Task: estimate the PET-MAD-S 1.6 (machine-learned potential) result for Cd2HgS2Se [Imm2, orthorhombic].
Answer: formation energy -0.62 eV per atom

Task: estimate the SCAN result for barium orthothiosilicate [Ama2, orthorhombic] (remark: doubtful: it includes the strain energy of another functional's geometry).
Answer: formation energy -1.85 eV per atom

Task: estimate the DFT (LDA) result for La2SnSe5 [Pbam, orthorhombic] (remark: doubtful: it includes the strain energy of another functional's geometry).
Answer: formation energy -1.42 eV per atom

Task: estimate the DFT (LDA) result for RbKMg6Cd2P6 [Fmm2].
Answer: formation energy -0.55 eV per atom

Q: What does DFT-PBEsol give for Mg2OsRuO8 [P2, monoclinic]?
A: The formation energy is -1.59 eV per atom.

In experiments on HgO (P3221), the formation enthalpy is -90.5 kJ/mol (yellow, hexagonal).
Q: What does r2SCAN+rVV10 give for cinnabar-type mercury oxide?
A: The formation energy is -0.44 eV per atom.

Task: estimate the DFT-r2SCAN result for Al5Ga3P2Sb6 [Pm].
Answer: formation energy -0.27 eV per atom

Q: What does DFT-PBEsol give for In4Ga4As5Sb3 [Amm2, orthorhombic]?
A: The formation energy is -0.16 eV per atom.

Task: estimate the DFT-PBEsol result for MgHfZrAg [P4mm, tetragonal].
Answer: formation energy -0.12 eV per atom

Q: What does DFT-PBEsol give for V3CrRu4 [Im-3m, cubic]?
A: The formation energy is -0.13 eV per atom.

Q: What does DFT (LDA) give for Al6As5N [P31m, trigonal] (remark: doubtful: it includes the strain energy of another functional's geometry)?
A: The formation energy is -0.61 eV per atom.

Task: estimate the MACE-MPA-0 (machine-learned potential) result for Ti2FeIr2PdZnGa [I212121, orthorhombic].
Answer: formation energy -0.60 eV per atom

Task: estimate the DFT-HSE06 result for ZrTiAg [P4/nmm, tetragonal] (remark: doubtful: it includes the strain energy of another functional's geometry).
Answer: formation energy -0.05 eV per atom

Q: What does vdW-DF-C09 give for Y5Ir2O12 [C2/m, monoclinic] (remark: doubtful: it includes the strain energy of another functional's geometry)?
A: The formation energy is -2.94 eV per atom.

Task: estimate the r2SCAN-L result for BaIrPtGa2 [P4/nmm] (remark: doubtful: it includes the strain energy of another functional's geometry).
Answer: formation energy -0.73 eV per atom

Q: What does rVV10 give for Hf6In2N [P-3m1, trigonal]?
A: The formation energy is -0.46 eV per atom.